Computed values

r²SCAN predicts that H-type La₂Si₂O₇ has a distance to the next valence band of 0.00 eV.
r2SCAN+rVV10 gives Hg3S2I2 in Imma a distance to the next valence band of 0.00 eV.
r2SCAN+rVV10 predicts that TlYGeS4 in P21/m has a distance to the next valence band of 0.02 eV.
r2SCAN+rVV10 predicts that C18H17NO in P-1 has a distance to the next valence band of 0.00 eV.
r²SCAN predicts that SmLaNa₂S₄ in No. 10 has a distance to the next valence band of 0.00 eV.
r2SCAN+rVV10 predicts that Ca2MgSb2 in Cmc21 has a distance to the next valence band of 0.10 eV.
r2SCAN+rVV10 predicts that C18H14N4O2 in P-1 has a distance to the next valence band of 0.01 eV.
r2SCAN+rVV10 gives HfSrK₂Te₄ in No. 10 a distance to the next valence band of 0.22 eV.
r2SCAN+rVV10 predicts that ZnC₂S₂O₆F₆ in No. 148 has a distance to the next valence band of 0.08 eV.
r2SCAN+rVV10 predicts that LaK₂P₂S₇ in No. 14 has a distance to the next valence band of 0.00 eV.
r²SCAN predicts that Cd(HF2)2 in Fddd has a distance to the next valence band of 0.00 eV.
r2SCAN+rVV10 predicts that ThAgKCl₆ in No. 163 has a distance to the next valence band of 0.00 eV.
r2SCAN+rVV10 gives KIF in No. 139 a distance to the next valence band of 1.33 eV.
r2SCAN+rVV10 predicts that C₁₄H₁₃N₅O₅S in No. 2 has a distance to the next valence band of 0.34 eV.
r2SCAN+rVV10 gives PH₄Cl in No. 129 a distance to the next valence band of 0.00 eV.
r2SCAN+rVV10 predicts that YSrCsCl₆ in No. 149 has a distance to the next valence band of 0.00 eV.
r²SCAN gives NaNF in P21/c a distance to the next valence band of 0.01 eV.
r²SCAN predicts that PbZrP₂O₈ in No. 12 has a distance to the next valence band of 0.00 eV.
r2SCAN+rVV10 gives C₄H₁₆CaCl₂N₈O₄ in No. 14 a distance to the next valence band of 0.00 eV.
r2SCAN+rVV10 gives HfK₄S₄ in No. 2 a distance to the next valence band of 0.00 eV.
r²SCAN predicts that Sc₇CoCl₁₂ in No. 148 has a distance to the next valence band of 0.00 eV.
r2SCAN+rVV10 predicts that C₆H₁₈O₈P₂Zn in No. 15 has a distance to the next valence band of 0.00 eV.
r2SCAN+rVV10 gives C₆H₂₁Cl₃N₂ in No. 4 a distance to the next valence band of 0.00 eV.
r2SCAN+rVV10 gives TaRb₃Te₂Se₂ in No. 42 a distance to the next valence band of 0.10 eV.